Simulation summary

DFT-PBE run on tetragonal WMoN (tungsten molybdenum nitride) in I4_1md, #109, under uniaxial strain of -1% in the [110] direction finished: DOS near E_F (about ±0.2 eV) = 0.633 states/eV per atom, strain energy = 1.498 meV atom⁻¹, uniaxial stress (tension positive) = -3.829 GPa
DFT-PBE run on tetragonal SrWO4 (strontium tungsten oxide) in I4_1/amd, #141 finished: single-crystal elastic constant C33 = 130.4 GPa, single-crystal elastic constant C44 = 21.48 GPa, Poisson's ratio (Hill) = 0.334, longitudinal sound velocity v_l (polycrystalline) = 4.082 km/s, aggregate shear-wave velocity V_S = 2.036 km/s, Debye temperature (elastic) = 262.3 K
DFT-PBE run on trigonal Co4Cu3Al7 intermetallic in P3m1, #156, under uniaxial strain of -0.8% in the [11-20] direction finished: unit-cell edge length a = 2.750 Å, c-axis lattice parameter = 28.30 Å, ρ_calc = 5.544 g cm⁻³, average nearest-neighbor distance = 2.472 Å, minimum distance from Al to its nearest neighbors = 2.432 Å, largest Al–ligand distance in the first coordination shell = 2.852 Å
DFT-PBE run on orthorhombic La16Fe4Al9 intermetallic in Amm2, #38 finished: ΔE_f = -0.16 eV per atom